Simulation summary

With PBE0-D3(BJ), we obtain for the gas-phase reaction Ag(acnac) → Ag + acnac (acnac: 4-methylamino-3-penten-2-onato) a Ag-N distance to the leaving ligand in the reactant of 2.136 Å, a Ag-O distance to the leaving ligand in the reactant of 2.163 Å, a total Wiberg-Mayer bond order to the leaving ligand of 0.60, a Bader charge on the leaving ligand in the reactant of -0.62 e and an electronic dissociation energy to unrelaxed fragments of 267 kJ/mol.